Simulation summary

GGA-PBE run on Ni₃Co₃WTi (#25), same cell size and shape as TiWRu₃Ni₃ finished: density of states within about 0.2 eV of the Fermi energy = 0.622 states/eV per atom, spin polarization near the Fermi level = -58.76 %, highest spin magnetic moment among all atomic sites = 0.693 Bohr magnetons
LAK run on ErZnPb (F-43m), +3% biaxial strain in the (001) plane (remark: not the ground state) finished: density of states within about 0.2 eV of the Fermi energy = 1.206 states/eV per atom, average electron speed at the Fermi level = 2.629 10⁵ m/s, spin polarization near the Fermi level = -60.25 %, highest spin magnetic moment among all atomic sites = 2.573 Bohr magnetons
vdW-DF-cx run on RuTiPb₂O₆ (#25), (001) in-plane biaxial strain of -1.6% (remark: doubtful: the k-mesh, or the interpolation on it, may be too coarse) finished: density of states within about 0.2 eV of the Fermi energy = 0.401 states/eV per atom, spin polarization near the Fermi level = 6.39 %
GGA-PBEsol run on CuFeRe₂ (#25), uniaxial strain ε = -3.6% along [001] finished: density of states within about 0.2 eV of the Fermi energy = 0.810 states/eV per atom, average electron speed at the Fermi level = 3.516 10⁵ m/s, spin polarization near the Fermi level = -2.88 %, highest spin magnetic moment among all atomic sites = 1.519 Bohr magnetons
GGA-PBEsol run on TaTi3Si4 (Pmmm), -3% uniaxial strain along [100] finished: density of states within about 0.2 eV of the Fermi energy = 0.568 states/eV per atom, strain energy per atom = 6.660 meV per atom, uniaxial normal stress (compression negative) = -5.078 GPa
DFT-LDA run on Al₃Co₃TaTi (#25), under 4.5 GPa finished: density of states within about 0.2 eV of the Fermi energy = 0.902 states/eV per atom
GGA-PBEsol run on MnCoPdNi (Pmmm) finished: density of states within about 0.2 eV of the Fermi energy = 1.264 states/eV per atom, spin polarization near the Fermi level = -9.49 %, highest spin magnetic moment among all atomic sites = 3.129 Bohr magnetons
GGA-PBE run on ScBa₂SbS₆ (#225) finished: density of states within about 0.2 eV of the Fermi energy = 0.192 states/eV per atom
GGA-PBE run on NiIrGe₂ (#26) finished: density of states within about 0.2 eV of the Fermi energy = 0.303 states/eV per atom
vdW-DF-C09 run on Co₃PdGeSi₃ (#146), ε_biax = +2% in the (0001) plane, all other strains zero finished: density of states within about 0.2 eV of the Fermi energy = 0.446 states/eV per atom
GGA-PBEsol run on L12 PtNi3 (Pm-3m) finished: density of states within about 0.2 eV of the Fermi energy = 1.628 states/eV per atom, spin polarization near the Fermi level = -64.36 %, highest spin magnetic moment among all atomic sites = 0.679 Bohr magnetons
GGA-PBE run on MoNbCN (#156), uniaxial strain ε = +1% along [0001] finished: density of states within about 0.2 eV of the Fermi energy = 0.366 states/eV per atom, average electron speed at the Fermi level = 3.215 10⁵ m/s
GGA-PBE run on TiWO₄ (#119), (001) in-plane biaxial strain of +1% finished: density of states within about 0.2 eV of the Fermi energy = 0.374 states/eV per atom, strain energy per atom = 4.436 meV per atom, mean in-plane stress (negative in compression) = 6.128 GPa
AM05 run on body-centered cubic Sr finished: density of states within about 0.2 eV of the Fermi energy = 1.158 states/eV per atom, average electron speed at the Fermi level = 2.858 10⁵ m/s, intraband plasma frequency ω_p (isotropic average) = 2.538 eV, product of resistivity and electron mean free path, averaged over directions = 31.07 10⁻¹⁶ Ω m²
GFN1-xTB (tight binding) run on WNbS2Se2 (P3m1) (remark: doubtful: it relaxed to a cell whose proportions differ from the given one's by over 8%) finished: density of states within about 0.2 eV of the Fermi energy = 0.767 states/eV per atom, G_Hill = 21.88 GPa, Young's modulus (Voigt–Reuss–Hill average) = 58.09 GPa, elastic stiffness c11 = 138.5 GPa, elastic stiffness c12 = 34.14 GPa, elastic stiffness c13 = 14.83 GPa
LAK run on SnNi₂Ru (#225) finished: density of states within about 0.2 eV of the Fermi energy = 1.021 states/eV per atom, average electron speed at the Fermi level = 1.728 10⁵ m/s